Calculated properties

Q: What does r²SCAN give for the fcc Cu Σ13 (431)[-111] symmetric tilt grain boundary containing Mg (solute coverage of one atom per 0.98 nm²) (remark: only its sign was checked against measurements)?
A: The Rice-Wang change in the work of separation per solute atom (negative if embrittling) (solute at its most stable site on either fracture surface) is -0.14 eV and the change in the work of separation per area (solute at its most stable site on either fracture surface) is -0.02 J/m².

Q: What does GGA-PBEsol give for B on a Si site at the Si-terminated NiSi2(111)/N-terminated TiN(111) coincidence interface (one solute atom per 0.88 nm², with TiN strained -2.8% and -2.8% to fit a 7:12 surface-cell match at 10.9° rotation) (remark: the same calculation in r2SCAN missed its lab check; an idealized interface, with no sites tried inside the TiN; the conductor would break within itself first; the fracture surfaces are metastable)?
A: The Rice-Wang change in the work of separation per solute atom (negative if embrittling) (solute on the TiN fracture surface) is -2.00 eV.

Q: What does RPBE give for Ta segregant at the coincidence interface between Ir(111) and β-Si3N4(0001) (one solute atom per 1.60 nm², with Si3N4 strained 3.2% and 3.2% to fit a 25:3 surface-cell match at 30° rotation) (remark: the same calculation in r2SCAN missed its lab check; an idealized interface, with no sites tried inside the Si3N4; the fracture surfaces are metastable)?
A: The Rice-Wang change in the work of separation per solute atom (negative if embrittling) (solute on the Ir fracture surface) is 0.40 eV.

Task: estimate the r²SCAN result for Mo segregated to the coincidence interface between W(001) and TiN(001) (one solute atom per 0.80 nm², with TiN strained -0.2% and -0.2% to fit a 8:9 surface-cell match at 45° rotation) (remark: this method missed its lab check; an idealized interface, with no sites tried inside the TiN).
Answer: Rice-Wang change in the work of separation per solute atom (negative if embrittling) (solute on the TiN fracture surface) 4.49 eV and change in the work of separation per area (solute on the TiN fracture surface) 0.90 J/m²

Q: What does GGA-PBEsol give for Sb substituting for Si at the coincidence interface of tetragonal WSi2(110) with N-terminated TiN(111) (one solute atom per 0.71 nm², with TiN strained 1.2% and 0.4% to fit a 4:9 surface-cell match at 0.2° rotation) (remark: the same calculation in r2SCAN missed its lab check; an idealized interface, with no sites tried inside the TiN; the fracture surfaces are metastable)?
A: The Rice-Wang change in the work of separation per solute atom (negative if embrittling) (solute on the TiN fracture surface) is -0.19 eV.

Task: estimate the GGA-PBEsol result for Zr at the coincidence boundary between Cu (111) and hexagonal wurtzite AlN (0001) terminated by Al (one solute atom per 0.72 nm², with AlN strained -2.2% and -2.2% to fit a 13:9 surface-cell match at 13.9° rotation) (remark: the same calculation in r2SCAN missed its lab check; an idealized interface, with no sites tried inside the AlN; the conductor would break within itself first; includes a transfer of charge that parted faces wouldn't have).
Answer: Rice-Wang change in the work of separation per solute atom (negative if embrittling) (solute on the AlN fracture surface) 1.69 eV

Task: estimate the RPBE+D4 result for Ru substituting for Cu at the coincidence interface of Al-terminated θ-CuAl2(001) with two sheets of graphene (one solute atom per 1.08 nm², matched at 3:20 surface cells, rotated by 15°, graphene strained by 3.5% and -0.4%) (remark: the same calculation in r2SCAN missed its lab check; an idealized interface, with no sites tried inside the graphene; its dispersion energy is unsure; its electronic state is unsure).
Answer: Rice-Wang change in the work of separation per solute atom (negative if embrittling) (solute on the CuAl2 fracture surface) 0.02 eV

Task: estimate the RPBE+D4 result for Zn-doped Mo(110)/bilayer graphene coincidence interface (1.12 nm² per solute atom, 16:22 coincidence of surface unit cells, 6.2° in-plane rotation, strain in graphene of -0.1% and -2.6%) (remark: the same calculation in r2SCAN missed its lab check; an idealized interface, with no sites tried inside the graphene; its dispersion energy is unsure; its electronic state is unsure).
Answer: Rice-Wang change in the work of separation per solute atom (negative if embrittling) (solute on the Mo fracture surface) -0.32 eV